{"compound": "an As vacancy with added O near the interface of Al2O3 on Ga-terminated GaAs(001)", "system": "1.7 Å into the GaAs from interface 1, the upper cation-terminated (001) face of GaAs against Al2O3", "method": "hybrid DFT (HSE06)", "remark": "one site in one model; the defect moves or rebonds away from this site; includes a wider rearrangement of the stack; not checked against measurements", "binding energy E_b referenced to an isolated O atom, positive for a bound state, with the defect charge unchanged at 0 [eV]": 5.69}
{"compound": "As dangling bond (backed by one Al, one Ga and one In) with added O near the interface of Al₂O₃ on As-terminated In₀.₅Ga₀.₅As(001)", "system": "depth 0.8 Å in In₀.₅Ga₀.₅As from interface 2, between its lower As-terminated (001) face and Al₂O₃", "method": "HISS", "remark": "one site in one model; the defect moves or rebonds away from this site; the site was built around H, so may be tight; a lower structure may be missing; the passivant also bonds to other atoms; not checked against measurements", "binding energy E_b referenced to an isolated O atom, positive for a bound state, with the defect charge unchanged at +1 [eV]": 6.04, "energy released on binding a free O atom when E_F lies at the top of the In₀.₅Ga₀.₅As valence band [eV]": 6.04, "E_b vs. free O atom (E_F = E_v + E_g/2 in In₀.₅Ga₀.₅As, > 0 if bound) [eV]": 6.04}